{"compound": "clean (110)-oriented RuAl surface", "system": "Si atom (bonded to 2 H, and to 2 Ru of the surface) of intact adsorbed SiH2, θ = 1.00 nm⁻²", "method": "r²SCAN on r²SCAN+rVV10 geometries", "remark": "at best metastable, as a reacted form is lower", "Si Bader charge (ground state) [e]": 1.54, "Bader charge of Si with the core hole (hole charge included) [e]": 0.45, "Bader electron gain ΔN of the adsorbate in response to core ionization (overestimates the transferred charge)": 1.47}